According to B2GP-PLYP-D3(BJ)//ωB97X-D3(BJ), the electron-induced heterolytic cleavage NHBr → NH⁺ + Br⁻ in the gas phase (remark: not checked against measurements; a ground state's spin is unsure) has a thermochemical threshold Eth(0 K) of 12.31 eV. At the r2SCAN-D4//ωB97X-D3(BJ) level, the reactant complex of the gas-phase oxidative addition Pt(CH3)2 + NH3 → PtH(CH3)2(NH2) (singlet) (remark: not checked against measurements) shows a ΔH_298 with respect to the isolated reactants of -88.9 kJ mol⁻¹. At the DFT-r2SCAN level, a complex of F substituting for O and Cl substituting for O in baddeleyite (zirconium oxide) (in its lowest form at each charge) (remark: not checked against measurements) shows a lowest eigenvalue of the elastic dipole tensor in charge state +2, with the Fermi level at the VBM (positive for lattice expansion) of -2.6 eV, a middle principal elastic dipole moment at charge +2, Fermi level at VBM (sign convention: positive expands the crystal) of 6.2 eV and a largest principal value of the elastic dipole tensor in charge state +2 with the Fermi level at the VBM (positive for lattice expansion) of 20.9 eV. At the LC-ωPBE-D3(BJ)/SMD//B3LYP-D4 level, HF attack on AlF2(H2O)3-F with Al–F cleavage in water (3 further explicit waters, etchant at 1 mol/L, a path on which the metal first binds the new group) (remark: this method missed its lab check; the change with temperature is unreliable; ωB97M-V's barriers on metals are below measured ones) shows a log10 of the pseudo-first-order Eyring rate constant per bond in s⁻¹ at 80 °C and 1 mol/L etchant of 7.4. At the DFT-PBEsol level, Pt substituting for C in 4H-silicon carbide in P6_3mc (4H polytype, quasi-cubic (k) C site, charge +2) (remark: from a small supercell, whose images affect the defect strongly) shows a nearest-neighbor Pt–Si distance (3 Si atoms) of 2.25 Å, a Pt–Si stretching force constant for the 3 nearest Si neighbors of 13.8 eV/Å², a d(Pt–Si) for the 4th nearest Si atom of 2.32 Å and a k_stretch(Pt–Si) for the 4th nearest Si of 10.3 eV/Å². At the BEEF-vdW on rev-vdW-DF2 geometries level, an ordered monolayer of the phosphonic acid C11H26NO3P (R-PO(OH)2 → RPO3H* + ½ H2, R = 11-aminoundecyl) on bare Ru(0001) surface (3.97 molecules per nm², 1 per cell) (remark: not checked against measurements) shows a monolayer formation energy per molecule from the uncoated substrate and the vapor (negative values favorable) of -2.27 eV and a bare-substrate work function of 5.23 eV. At the DFT-r2SCAN level, the coincidence interface of Ir(111) with Ti(0001) (matched at 16:13 surface cells, rotated by 13.9°, Ti strained by 2.7% and 2.7%) (remark: an idealized interface; the interface's composition is only metastable) shows a shortest Ir-Ti distance across the interface of 2.37 Å. At the transition-state theory on r2SCAN+rVV10 level, bis(ethylcyclopentadienyl)ruthenium adsorbed on a full inhibitor layer of hexafluoroacetylacetone (enol) (bound by Hhfac + NH2* → C5HO2F6* + NH3; 1.7 per nm²) on amorphous Si3N4 with 4.3 NH2 and 4.3 NH per nm² (1.16 nm² cell) (remark: not checked against measurements; one patch of a glass that a learned potential made; the slab has a lower form; with estimated vibrations) shows an activation energy for molecular desorption from the Arrhenius equation at 250 °C of 0.60 eV, a lg(A/s⁻¹) for desorption of the undissociated molecule, T = 250 °C of 18.2, a log10 of the molecular desorption rate constant in s⁻¹ at 150 °C of 11.1 and a log10 of the molecular desorption rate constant in s⁻¹ at 250 °C of 12.5.